DFT results

Task: estimate the rev-vdW-DF2//r²SCAN+rVV10 result for the reaction WF6 → WF5* + F* on bare Mo(110) (1.12 nm² cell) (remark: r2SCAN+rVV10 missed its lab check on barriers; a higher saddle may lie on the way; a lower path may exist; the adsorbed molecule has a nearly broken bond).
Answer: activation barrier (from the adsorbed state) 0.59 eV

Q: What does RPBE//r²SCAN+rVV10 give for the reaction SiH2Cl2(g) → SiHCl2* + H* (dissociative adsorption) at the two atoms of one dimer (bare Si and bare Si) on biaxially strained (−3.0%) clean Si(001)-(2×1) (slab model with a 2.22 nm² lateral cell) (remark: r2SCAN+rVV10 missed its lab check on barriers)?
A: The activation barrier (from the adsorbed state) is 0.25 eV, the transition-state energy (relative to the separated reactants) is 0.44 eV, the reverse barrier is 2.00 eV and the overall barrier (largest rise from any state to a later one) is 0.44 eV.

Task: estimate the HSE06-D3(BJ)//r²SCAN+rVV10 result for the etch step (*O)SiF3 + HF(g) + H2O(g) → *OH + H2O(g) + SiF4(g) (HF breaking the last Si-O back bond, with H2O as the proton's relay; once the site has reacted with 1 HF) on α-quartz SiO2(0001) with 9.7 geminal silanols per nm² (1.44 nm² cell) (remark: r2SCAN+rVV10 missed its lab check on barriers; a higher saddle may lie on the way).
Answer: activation barrier (from an intermediate) 1.27 eV, transition-state energy (relative to the separated reactants) -0.17 eV, reverse barrier (from an intermediate) 1.06 eV and overall barrier (largest rise from any state to a later one, desorption included) 1.27 eV

Task: estimate the ωB97M-V//r²SCAN+rVV10 result for the reaction O-H* + AlMe2(OiPr) → O-AlMe(OiPr)* + CH4 (AlMe2(OiPr) = isopropoxodimethylaluminium) on amorphous HfO2 with 6.7 OH per nm² (1.19 nm² cell) (remark: r2SCAN+rVV10 missed its lab check on barriers; includes a rearrangement of the surface; one patch of a glass that a learned potential made).
Answer: activation barrier (from the adsorbed state) 1.23 eV

Q: What does rev-vdW-DF2//r²SCAN+rVV10 give for the reaction H* + H* → H2(g) (recombinative desorption) at neighbouring atoms of two dimers in one row (Si-H and Si-H) on otherwise clean Si(001)-2×1, with one C atom as the first atom's partner in its dimer (2.36 nm² cell) (remark: r2SCAN+rVV10 missed its lab check on barriers)?
A: The activation barrier is 1.91 eV and the reverse barrier (from the adsorbed products) is 0.48 eV.

Task: estimate the RPBE//r²SCAN+rVV10 result for the ligand transfer F* + Hacac → acac* + HF, which hands acac to a top Zr atom (originally bonded to 5 F and 3 O) on F-terminated m-ZrO2(-111) (18.0 F nm⁻²) (periodic surface cell, 1.33 nm² in area) (remark: r2SCAN+rVV10 missed its lab check on barriers; the barrier may be largely the molecule's release from another site; the starting site has a lower form; the surface is metastable, as it has a lower form).
Answer: activation barrier (from the adsorbed state) 1.62 eV and transition-state energy (relative to the separated reactants) 1.66 eV

Q: What does HSE06-D3(BJ)//r²SCAN+rVV10 give for the reaction O-H* + O-ZnEt* → (O)2Zn* + C2H6 (later ligand exchange; following O-H* + ZnEt2 → O-ZnEt* + C2H6; the grafted Zn is bonded to two O of the surface) on amorphous InGaZnO4 with a surface OH concentration of 6.9 per nm² (slab model with a 1.16 nm² lateral cell) (remark: r2SCAN+rVV10 missed its lab check on barriers; a higher saddle may lie on the way; may be largely strain; one patch of a glass that a learned potential made)?
A: The activation barrier is 1.78 eV and the reverse barrier (from the adsorbed products) is 0.88 eV.

Q: What does r²SCAN+rVV10 give for the etch step (*Ge)3GeCl + Cl(g) → (*Ge)2GeCl2 + *Ge• (Cl• breaking the Ge-Ge back bond) on Ge(111) capped by a monolayer of Cl, one on each topmost Ge (periodic surface cell, 1.25 nm² in area) (remark: this method missed its lab check on barriers; a barrierless path may exist; a lower path may exist; its electronic state is in doubt; semilocal DFT tends to lower or remove radicals' barriers; the saddle may be that of another motion)?
A: The activation barrier (from an intermediate) is 0.96 eV, the reverse barrier (from an intermediate) is 0.76 eV and the overall barrier (largest rise from any state to a later one) is 0.96 eV.